PBEsol gives the (010) 180° domain wall in orthorhombic Pca21 HfO$_2$ (Pbca-like wall (tetragonal pattern reversed, polar layers in register), +2% biaxial strain across the polar axis) (remark: not checked against measurements) a wall energy of 11.9 mJ/m², a barrier for the whole wall to move one step (with oxygen staying in its cation tetrahedron) of 634.2 mJ/m² and a change in polarization across the wall (with oxygen staying in its cation tetrahedron) of 94.2 μC/cm². LDA gives polar orthorhombic Hf$_{0.5}$Zr$_{0.5}$O$_2$ (space group Pca2_1) with 6.25% of the cations replaced by La and 6.25% by Ta (stress-free, Hf$_{14}$Zr$_{14}$La$_2$Ta$_2$O$_{64}$ SQS supercell, one configuration) (remark: not checked against measurements) a mean optical permittivity of 5.38. PBE0-D3(BJ) on r2SCAN+rVV10 geometries gives one triplet O2 molecule in a-SiCN:H with 21 at.% H (modeled as Si$_{46}$N$_{32}$C$_{26}$H$_{28}$) (at the bottleneck in one glass model, encircled by 9 Si, 4 C and 5 N atoms, centred 1.37 Å from the closest atom of the undistorted host, tightest contact 1.74 Å from guest O to host H) (remark: not checked against measurements; the glass is a bond-switching model; the search can miss sites where the gas takes an electron or reacts; for the intact gas, which may also react with the glass; another electronic state may be lower) a barrier to permeation (highest point of the easiest path through the glass, relative to the free gas) of 1.90 eV and a barrier to diffusion (highest point of the easiest path through the glass, relative to the lowest site) of 1.77 eV. optB88-vdW//rev-vdW-DF2 gives the MoO$_2$I$_2$* + H* → MoO$_2$I* + HI* step on the (321) surface of Mo (remark: this method puts whole depositions too far uphill) a reaction energy (each species adsorbed separately) of 2.27 eV. CCSD(T)//ωB97X-D3(BJ) predicts that the gas-phase dissociative electron attachment e⁻ + Si(iPr)Cl2 → SiCl2⁻ + iPr (remark: not checked against measurements) has a thermochemical threshold energy at 0 K of 0.60 eV. optB86b-vdW gives a bilayer of MoSSe (S-Mo-Se from the bottom) on MoSe2 sliding from AbA BaB to AbA CbC stacking (anion positions in capital letters, lowest plane first, strained to remove the lattice mismatch) (remark: not checked against measurements; sensitive to the choice of valence shells) an interlayer binding energy (in AbA BaB stacking) of 25.21 meV/Å², a sliding barrier (out of AbA BaB stacking) of 22.41 meV per unit cell, a sliding barrier per area (out of AbA BaB stacking) of 2.439 meV/Å², a sliding barrier (out of AbA CbC stacking) of 7.04 meV per unit cell and a peak interlayer shear stress (out of AbA BaB stacking) of 548 MPa. transition-state theory on rev-vdW-DF2//r2SCAN+rVV10 predicts that the reaction [C2H3O2]* + MoCp2H2 → H* + [C2H3O2]MoH(C5H5)2* (MoCp2H2 = bis(cyclopentadienyl)dihydridomolybdenum) at a full inhibitor layer of acetic acid (bound by AcOH → C2H3O2* + ½ H2; 5.6 per nm²) on bare TiN(100) (1.78 nm² cell, gas at 10 Pa) (remark: not checked against measurements; a higher saddle may lie on the way; an unconfirmed saddle; the product can fall back, so it assumes a further step that takes 1 s; with estimated vibrations) has a log10 of the net rate per site in s⁻¹, ignoring competing reactions (150 °C) of -35.9, a log10 of the net rate per site in s⁻¹, ignoring competing reactions (250 °C) of -31.2 and a log10 of the net rate per site in s⁻¹, ignoring competing reactions (350 °C) of -28.4. CCSD(T)//PBE0-D3(BJ) gives the gas-phase reaction TaCl5 + SiH4 → TaHCl4 + SiH3Cl (remark: not checked against measurements) an activation enthalpy at 298 K (one step, from separated reactants) of 76.4 kJ/mol. dielectric-dependent range-separated hybrid r2SCAN predicts that Hf_Mo–V_S complex in free-standing monolayer 2H-MoS$_2$ (remark: such values missed their lab check) has a transition level above valence band (-1/-2) of 2.18 eV, a transition level below conduction band (-1/-2) of 0.57 eV and a transition level relative to the vacuum level (-1/-2) of -4.48 eV. r2SCAN ΔSCF on r2SCAN+rVV10 geometries predicts that a C atom (bonded to H, N and C; one of 2 alike) of intact adsorbed pyridine on bare Si(100), with buckled dimers (p(2×2)) (coverage 0.85 per nm²) (remark: not checked against measurements) has an initial-state part of the C 1s shift (relative to C bonded to H, N and C in gaseous pyridine) of 2.24 eV. PBE0-D4//rev-vdW-DF2 predicts that solid Ga(C10H18N3)H2 (C10H18N3 has SMILES CN(C)Cc1ccc(CN(C)C)[n-]1) (hypothetical molecular crystal isostructural with its aluminum counterpart, space group P21/c, 4 formula units per primitive cell) (remark: the same calculation in rev-vdW-DF2 missed its lab check on differences between like compounds) has a static sublimation energy (no vibrations) of 92.7 kJ/mol, a sublimation enthalpy at 298 K (estimated as the static energy minus 2RT) of 87.8 kJ/mol and a D4 dispersion part of the static sublimation energy of 92.8 kJ/mol. PBEsol on HSE06 geometries gives the complex formed by a carbon atom occupying a silicon lattice site and a silicon vacancy in zinc-blende SiGe (an ordered alloy, charge +1, spin 1/2, about Cs symmetry, nucleus: Si with 4 Ge at 2.40 to 2.42 Å, 6.33 Å from the atom with the most spin) (remark: sensitive to the k-mesh) a net spin on the atom (in its Voronoi cell) of 0.029 electrons. rev-vdW-DF2 predicts that the elementary step SiHI* + * → SiH* + I* on Cu(111) (remark: this method missed its lab check) has an activation barrier from the adsorbed reactant of 0.06 eV. LAK with a full core hole on r2SCAN geometries predicts that an O atom (neighbours Ga at 1.86 Å (which has 4 O), Zn at 1.95 Å (4 O), In at 2.13 Å (6 O); 1.99 Å from the defect) at an O vacancy (charge +2; the missing O was bonded to 2 Ga and 1 Zn; nearest metals Ga at 2.1 Å, Zn at 2.2 Å, Ga at 2.6 Å, Zn at 3.0 Å and In at 3.2 Å) in am-InGaZnO$_4$ (broadening of 1 eV, energy axis shifted so the ZnO peak matches experiment) (remark: such values missed their lab check; a learned potential made the glass) has an onset of the O K-edge absorption (where the cross-section reaches 0.25 Mb) of 531.62 eV, a centroid of the O K-edge absorption (over 528 to 548 eV) of 538.29 eV, a peak energy of the O K-edge absorption (1st of 4 peaks) of 533.2 eV, a peak energy of the O K-edge absorption (2nd of 4 peaks) of 535.4 eV, a peak energy of the O K-edge absorption (3rd of 4 peaks) of 539.1 eV and a peak energy of the O K-edge absorption (4th of 4 peaks) of 541.6 eV. DD-PBE0 on HSE06 geometries predicts that a nitrogen-on-silicon antisite defect in beta-silicon nitride (charge -2, spin 1/2, about C1 symmetry, nucleus: Si with 4 N at 1.71 to 1.74 Å, 2.52 Å from the atom with the most spin) has a net spin on the atom (in its Voronoi cell) of 0.018 electrons. r2SCAN+rVV10 + transition-state theory with a kT/h prefactor predicts that a near-interfacial regular Zn-O bond in model 2 of the amorphous SiO$_2$/InGaZnO$_4$ stack, both layers being amorphous (0.1 Å into the amorphous SiO2 from interface 1, total charge 0, reaction: Zn-O + H2O → Zn-OH + H-O) (remark: one path at one site in one model; not checked against measurements) has a log10 of the zero-point-corrected reverse rate per second (at 125 °C) of 5.2 and a log10 of the zero-point-corrected reverse rate per second (at 400 °C) of 8.6. LC-ωPBE-D3(BJ)/SMD//B3LYP-D4 gives the Si-Si oxidation step for SiGe in aqueous H$_2$O$_2$ (cluster model: SiH$_2$(OH)-Si(GeH$_3$)$_3$) (1 M etchant, +3 explicit H2O, multi-step oxidation) (remark: this method missed its lab check; in ωB97M-V/SMD it lies below a neighboring minimum, so is no barrier from that side) a Gibbs energy of the first transition state relative to the separated reactants (Si-O forms and 2 H transfers, 25 °C) of 76.3 kJ/mol and a Gibbs energy of the second transition state relative to the separated reactants (2 H transfers, 25 °C) of 76.4 kJ/mol. optB88-vdW//r2SCAN+rVV10 gives the reaction Hf(NO3)4 → HfN4O12* (with its ring open) at a full inhibitor layer of acetic acid (bound by AcOH → C2H3O2* + ½ H2; 7.6 per nm²) on bare Ru(0001) (1.57 nm² cell) (remark: not checked against measurements; an inhibitor lifts off the surface, over an unknown barrier; includes a rearrangement of the surface; the inhibitors move aside, over an unknown barrier) a transition-state energy (relative to the separated reactants) of -0.57 eV. r2SCAN+rVV10 predicts that Al adatom on a freestanding 2H-MoSe$_2$ monolayer (remark: depends on the cell's size; not checked against measurements) has a binding energy of the free neutral atom to the sheet (positive if bound) of 1.44 eV. B2GP-PLYP-D3(BJ)//ωB97X-D3(BJ) gives the gas-phase ion-pair formation e⁻ + SnMeI3 → SnMeI2⁺ + I⁻ + e⁻ (remark: not checked against measurements) a thermochemical threshold energy at 0 K of 6.87 eV. r2SCAN gives monoclinic gallium oxide (C2/m, monoclinic) (β-gallia-type structure, axes b < c < a, β = 104°, in hydrostatic tension) (remark: past the peak, where the crystal may have given way; past the first instability in r2SCAN) a volume change (at 5% mean linear strain) of 14.7 %. r2SCAN+rVV10 predicts that O$_3$ adsorbate on a clean MgO(100) substrate (molecularly adsorbed at 0.71 per nm²) (remark: the gap nearly closes, so it's sensitive to the cell and method) has a shortest bond from adsorbate O to surface Mg of 2.16 Å and a largest change in O-O bond length on adsorption of 0.032 Å. HSE06-D3(BJ)//r2SCAN+rVV10 gives the ligand transfer Cl* + Zn(C2H5)2 → C2H5* + ZnCl(C2H5), which hands C2H5 to a top Cu atom (originally bonded to 4 Cl) on CuCl$_2$(001) (in-plane supercell area: 1.67 nm2) (remark: r2SCAN+rVV10 missed its lab check on barriers; a barrierless path may exist; a higher saddle may lie on the way; a lower magnetic state may exist; a spin crossing wasn't calculated) a transition-state energy (relative to the separated reactants) of 0.40 eV. scalar-relativistic r2SCAN gives a single gas-phase pair of neutral Sr and Ba atoms (energies in the center-of-mass system, collision at zero impact parameter, lowest state found) (remark: not checked against measurements) a distance of closest approach (at 1 eV) of 2.675 Å, a distance of closest approach (at 3 eV) of 2.354 Å, a distance of closest approach (at 10 eV) of 1.988 Å, a distance of closest approach (at 30 eV) of 1.647 Å, a distance of closest approach (at 100 eV) of 1.285 Å and a distance of closest approach (at 300 eV) of 0.976 Å. PBEsol ΔSCF on HSE06 geometries gives a Si atom (bonded to 1 F at 1.57 Å and 3 O at 1.60 Å; bonded to the added F; 3.7 Å into the amorphous SiO2 from the interface) at an O dangling bond (backed by one Si) with F in place of the O (charge 0; 3.9 Å into the amorphous SiO2 from the interface) in a stack of Si(001) with an overlayer of SiO$_2$ (remark: atoms' shifts narrowly missed their lab check; one small model of the interface; the frozen core made Si's shifts 12% too large in test molecules) a core-level Si 2p binding-energy shift (relative to the same atom without the defect) of 0.62 eV, an initial-state part of the Si 2p shift (relative to the same atom without the defect) of 0.52 eV and a final-state (screening) part of the Si 2p shift (relative to the same atom without the defect) of 0.10 eV. PBEsol gives zb-AlN:Sb with Sb on 25% of cation sites (stress-free, Al$_{36}$Sb$_{12}$N$_{48}$ SQS supercell, one configuration) (remark: not checked against measurements) a lattice constant a of 4.566 Å. ωB97M-V//r2SCAN+rVV10 gives SiMe3(NMe2) adsorbed on dried amorphous SiO2, with strained, exposed Si and 1.4 free OH per nm² (molecularly adsorbed at 0.69 per nm²) (remark: the same calculation in r2SCAN+rVV10 missed its lab check; one small patch, and a learned potential made the glass; the surface is metastable, as it has a lower form) an adsorption energy (negative if bound) of -1.93 eV. DD-PBE0 on HSE06 geometries predicts that a copper atom occupying an indium lattice site in cubic indium oxide (charge +1, spin 3/2, on the In site with 6 O at a mean 2.18 Å, about C1 symmetry, nucleus: O with 1 Cu at 2.07 Å and 3 In at 2.18 to 2.26 Å, 2.07 Å from the atom with the most spin) (remark: the ground state is unsure) has an isotropic ¹⁷O hyperfine coupling a of -16.9 MHz, an axial ¹⁷O hyperfine coupling b (A∥ = a + 2b) of -8.20 MHz, a quadrupole coupling eQVzz/h of ¹⁷O of 3.87 MHz and a net spin on the atom (in its Voronoi cell) of 0.226 electrons. ωB97X-D3(BJ) gives gaseous Zr(NH2)2(NMe2)⁺ (singlet, cation of: diamido(dimethylamido)zirconium) a shortest Zr-N distance (center to ligand) of 1.962 Å, a longest Zr-N distance (center to ligand) of 1.995 Å, a smallest N-Zr-N angle of 118 degrees and a largest N-Zr-N angle of 119 degrees. HSE06 ΔSCF on r2SCAN+rVV10 geometries predicts that a Br atom (bonded to 2 Zn of the surface; accepting an H bond from O) of reacted HBr (split into Br (on Zn) and H (on O)) on hydroxylated wurtzite ZnO(0001), with 5.6 bridging OH per nm² (coverage 0.92 per nm²) (remark: not checked against measurements; the slab has an unscreened polarization field; other products may be lower) has a core-level Br 3d5/2 binding-energy shift (relative to Br bonded to H in gaseous HBr) of -5.06 eV. HSE06 ΔSCF on r2SCAN geometries gives an O atom (neighbours Ga at 1.85 Å (which has 4 O), In at 2.12 Å (4 O), In at 2.17 Å (6 O)) in amorphous In-Ga oxide (In:Ga = 3:1) (defect-free, quenched sample 2) (remark: not checked against measurements; a learned potential made the glass) a core-level O 1s binding-energy shift (relative to its element's mean in the defect-free film) of 0.37 eV. PBEsol gives the band of the O-H stretch of OH bonded to Mo (one mode per cell) at the reacting site after the step O-MoF5* + H2O → O-MoF4(OH)* + HF (earlier: MoF6 binds at O-H and loses F as HF) on hydroxylated alpha-Al$_2$O$_3$ (0001) carrying 15.3 × 10¹⁴ bridging OH/cm² (slab model with a cell area of 1.4 nm²) (remark: such values missed their lab check in r2SCAN+rVV10; the product may have lower forms) a harmonic wavenumber of 3656 cm-1.